First-principles data

At the r²SCAN level, SrPt2As2 (P21/c) shows a mass density of 10.41 g/cm³, a formation energy with respect to competing phases of 65 meV atom⁻¹, a cohesive energy Ec of 4.63 eV/atom and a density of states at the Fermi level of 0.56 per eV per atom. According to r²SCAN, trirutile CrTa2O6 (P4_2/mnm) has a mass density of 8.44 g/cm³, a formation energy with respect to competing phases of 16 meV atom⁻¹ and a cohesive energy Ec of 6.90 eV/atom. At the r²SCAN level, ZrAu3 (Pmmn) shows a mass density of 15.51 g/cm³, a formation energy with respect to competing phases of -19 meV atom⁻¹, a cohesive energy Ec of 4.54 eV/atom and a density of states at the Fermi level of 0.49 per eV per atom. According to r2SCAN+rVV10, ZnGe(PO4)2 (C2/m) has a mass density of 4.33 g/cm³, a formation energy with respect to competing phases of 17 meV atom⁻¹ and a cohesive energy Ec of 5.14 eV/atom. According to rev-vdW-DF2, CuPS (Pnma) has a mass density of 4.00 g/cm³ and a formation energy with respect to competing phases of -3 meV atom⁻¹. At the r²SCAN level, YCo2B2C (I4/mmm) shows a mass density of 6.20 g/cm³, a formation energy with respect to competing phases of 28 meV atom⁻¹, a cohesive energy Ec of 6.00 eV/atom and a density of states at the Fermi level of 0.40 per eV per atom. According to r²SCAN, monoclinic Nb12O29 has a mass density of 4.55 g/cm³, a formation energy with respect to competing phases of -7 meV atom⁻¹, a cohesive energy Ec of 6.77 eV/atom and a density of states at the Fermi level of 0.16 per eV per atom. According to r2SCAN+rVV10, spinel AgIn5S8 has a mass density of 4.90 g/cm³, a formation energy with respect to competing phases of -21 meV atom⁻¹ and a cohesive energy Ec of 3.66 eV/atom. In experiments on Ag0.5In2.5S4 (alloy, spinel, Fd-3m), the density is 4.92 g/cm³ (X-ray density).